## non-crystalline Al$_2$O$_3$ with 7.2 surface OH groups per square nanometer, reaction O-H* + Hf(NMe2)4 → O-Hf(NMe2)3* + HNMe2 (Hf(NMe2)4 = tetrakis(dimethylamido)hafnium) at a full inhibitor layer of bis(dimethylamino)dimethylsilane (bound by SiMe2(NMe2)2 + H* → SiC4H12N* + C2H7N; 1.8 per nm²), less one molecule per cell,, supercell area 1.11 nm², p$_{gas}$ = 10 Pa
transition-state theory on r2SCAN+rVV10 results
remark: not checked against measurements; one patch of a glass that a learned potential made; other bonds change too; the slab has a lower form; with estimated vibrations
log10 of the reverse rate constant in s⁻¹ at 250 °C: -3.4
k$_B$ T² d ln k$_{des}$/dT for the gaseous product at 250 °C: 1.55 eV
log10 of the prefactor of desorption of the gaseous product in s⁻¹ at 250 °C: 16.8
base-10 logarithm of the product desorption rate constant in s⁻¹ at 250 °C: 1.9

## clean TiN(100) surface, reaction [C2H2N3]* + MoO2Cl2 → Cl* + [C2H2N3]MoO2Cl* at a full inhibitor layer of 1,2,4-triazole (bound by triazole → C2H2N3* + ½ H2; 5.6 per nm²), less one molecule per cell,, supercell area 1.78 nm², p$_{gas}$ = 10 Pa
transition-state theory on rev-vdW-DF2//r2SCAN+rVV10 results
remark: not checked against measurements; in the adsorbed product the ligand only bridges to the surface; with estimated vibrations
log10 of the reverse rate constant in s⁻¹ at 400 °C: -1.0

## bare W(110), reaction HfCl4 → HfCl3* + Cl* at a full inhibitor layer of isopropanol (bound by iPrOH → C3H7O* + ½ H2; 4.0 per nm²), less one molecule per cell,, 1.48 nm² cell, gas at 10 Pa
transition-state theory on r2SCAN+rVV10 results
remark: not checked against measurements; an unconfirmed saddle; with estimated vibrations
log10 of the reverse rate constant in s⁻¹ at 250 °C: 12.2
log10 of the reactive sticking coefficient at 250 °C: 0.0

## bare Pt(111), reaction Mo(cht)(CO)3 → C10H7MoO3* + H* (by C-H scission; Mo(cht)(CO)3 = tricarbonyl(cycloheptatriene)molybdenum), 1.07 nm² cell, gas at 10 Pa
transition-state theory on optB88-vdW//r2SCAN+rVV10 results
remark: r2SCAN+rVV10 missed its lab check on sticking probabilities; a lower, reacted state exists; crowded by its periodic images; its electronic state is in doubt
log10 of the reverse rate constant in s⁻¹ at 250 °C: 7.1
log10 of the reactive sticking coefficient at 250 °C: 0.0

## H-terminated 4H-SiC(0001) (one H per surface Si atom), reaction Si-H* + Ru(EtCp)2 → Si-Ru(EtCp)* + EtCpH (Ru(EtCp)2 = bis(ethylcyclopentadienyl)ruthenium), supercell area 0.98 nm², p$_{gas}$ = 10 Pa
transition-state theory on optB88-vdW//r2SCAN+rVV10 results
remark: r2SCAN+rVV10 missed its lab check on sticking probabilities; a lower path may exist; on the hexagonally stacked one of this polytype's two terraces; the saddle covers only part of the step; the saddle may be that of another motion
log10 of the reverse rate constant in s⁻¹ at 250 °C: 12.4
log10 of the reactive sticking coefficient at 250 °C: -27.9

## amorphous HfO2 with 6.7 OH per nm², reaction [C5H7O2]* + HfCl4 → Cl* + [C5H7O2]HfCl3* at a full inhibitor layer of acetylacetone (enol) (bound by Hacac + OH* → C5H7O2* + H2O; 3.3 per nm²), 1.19 nm² cell, gas at 10 Pa
transition-state theory on r2SCAN+rVV10 results
remark: not checked against measurements; from a constrained structure, not a true saddle; in the adsorbed product the ligand only bridges to the surface; one patch of a glass that a learned potential made; the top may be a constrained point on the way into the layer; with estimated vibrations
log10 of the reverse rate constant in s⁻¹ at 250 °C: 0.3

## clean ruthenium (0001) surface, reaction HfCp2Cl2 → Hf(C5H5)2Cl* + Cl* (HfCp2Cl2 = dichlorobis(cyclopentadienyl)hafnium) at a full inhibitor layer of acetic acid (bound by AcOH → C2H3O2* + ½ H2; 7.6 per nm²), less one molecule per cell,, supercell area 1.57 nm², p$_{gas}$ = 10 Pa
transition-state theory on r2SCAN+rVV10 results
remark: not checked against measurements; a product has no bond to the surface, and might desorb; an unconfirmed saddle; with estimated vibrations
log10 of the reverse rate constant in s⁻¹ at 250 °C: -1.6

## clean molybdenum (110) surface, reaction MoCp2H2 → MoH(C5H5)2* + H* (MoCp2H2 = bis(cyclopentadienyl)dihydridomolybdenum) at a full inhibitor layer of (dimethylamino)trimethylsilane (bound by SiMe3(NMe2) → SiC5H14N* + ½ H2; 2.0 per nm²), less one molecule per cell,, supercell area 1.54 nm², p$_{gas}$ = 10 Pa
transition-state theory on rev-vdW-DF2//r2SCAN+rVV10 results
remark: not checked against measurements; from a constrained structure, not a true saddle; the true top may be higher; with estimated vibrations
log10 of the reverse rate constant in s⁻¹ at 250 °C: 8.7
log10 of the reactive sticking coefficient at 250 °C: 0.0

## amorphous MoO3 with 4.1 OH per nm² (a model of molybdenum's native oxide), reaction MoF6 → MoF5* + F* (with one of the surface's OH pulled off it and onto the Mo, so that the unit has no bond to the surface), 1.46 nm² cell, gas at 10 Pa
transition-state theory on r2SCAN+rVV10 results
remark: this method missed its lab check on sticking probabilities; a product has no bond to the surface, and might desorb; from a constrained structure, not a true saddle; one patch of a glass that a learned potential made; with estimated vibrations
log10 of the reverse rate constant in s⁻¹ at 250 °C: 7.8

## amorphous SiO2 with 4.1 OH per nm², reaction [C4H9O3P]H* + HfCl4 → [C4H9O3P]HfCl3* + HCl at a full inhibitor layer of butylphosphonic acid (bound by BuPO3H2 + OH* → PC4H10O3* + H2O; 3.4 per nm²), 1.45 nm² cell, gas at 10 Pa
transition-state theory on ωB97M-V//r2SCAN+rVV10 results
remark: not checked against measurements; a chelated product may be lower; an unconfirmed saddle; one patch of a glass that a learned potential made; the slab has a lower form; with estimated vibrations
log10 of the reverse rate constant in s⁻¹ at 250 °C: 10.5

## amorphous WO$_3$ with 4.1 OH/nm² (model of the native oxide on W), reaction [C4H12NSi]H* + Hf(NMe2)4 → [C4H12NSi]Hf(NMe2)3* + HNMe2 (Hf(NMe2)4 = tetrakis(dimethylamido)hafnium) at a full inhibitor layer of bis(dimethylamino)dimethylsilane (bound by SiMe2(NMe2)2 + 2 H* → SiC4H13N* + C2H7N; 2.0 per nm²), supercell area 1.46 nm², p$_{gas}$ = 10 Pa
transition-state theory on rev-vdW-DF2//r2SCAN+rVV10 results
remark: not checked against measurements; a structure isn't fully relaxed; from a constrained structure, not a true saddle; one patch of a glass that a learned potential made; other bonds change too; the reference layer relaxed to a lower form; with estimated vibrations
log10 of the reverse rate constant in s⁻¹ at 250 °C: -4.1
log10 of the reactive sticking coefficient at 250 °C: -19.1

## a-Si$_3$N$_4$ with an areal density of 4.3 per nm² for NH$_2$ and 4.3 per nm² for NH, reaction N-H* + MoCl5 → N-MoCl4* + HCl at a full inhibitor layer of 2,2,6,6-tetramethyl-3,5-heptanedione (enol) (bound by Hthd + NH2* → C11H19O2* + NH3; 1.7 per nm²), supercell area 1.16 nm², p$_{gas}$ = 10 Pa
transition-state theory on r2SCAN+rVV10 results
remark: not checked against measurements; a higher saddle may lie on the way; from a constrained structure, not a true saddle; its edge-sharing tetrahedra may be unusually reactive; one patch of a glass that a learned potential made; the by-product is still bonded; the slab has a lower form; with estimated vibrations
log10 of the reverse rate constant in s⁻¹ at 400 °C: 11.3